Calculated properties

CsRbNbI6 (space group F-43m) by DFT-r2SCAN (remark: doubtful: the cell and its end members may not have kept one structure) -> enthalpy of mixing ΔH_mix from the Fm-3m end members Cs2NbI6 and Rb2NbI6 0.625 meV/atom